First-principles data

DFT-HSE06 predicts that Ba₂CuTeO₆ (space group #12) (remark: doubtful) has a calculated largest energy gap near the Fermi level of 2.845 eV.
PET-OMAD-S (machine-learned potential) predicts that YScIr (space group #62) (remark: doubtful: it relaxed to a cell whose proportions differ from the given one's by over 8%) has a lowest zone-center optical phonon frequency (negative if imaginary) of 42.59 1/cm.
DFT-HSE06 gives a neutral Se antisite on the Te site (next to 4 Zn) in BeZn₃SeTe₃ (space group #8) (32-atom cell) a calculated largest energy gap near the Fermi level of 1.891 eV and a calculated occupied-unoccupied gap of 1.891 eV.
TM gives Sb on the Nb site in NbTe₅ (space group #63) (1 in 6) (remark: doubtful: it includes the strain energy of another functional's geometry) an energy of substitution of 2.18 eV.